First-principles data

Compound	Symmetry	Case	Method	Remark	Specific surface energy [J/m^2]
intermetallic ZrGa₂Al₃	C2/c	(001) slab, 7.8 Å film	HSE12s	doubtful: it includes the strain energy of another functional's geometry	0.80
TiSi (titanium silicide)	Cmmm	(010) slab, 12.4 Å film	LDA	doubtful: it includes the strain energy of another functional's geometry	1.55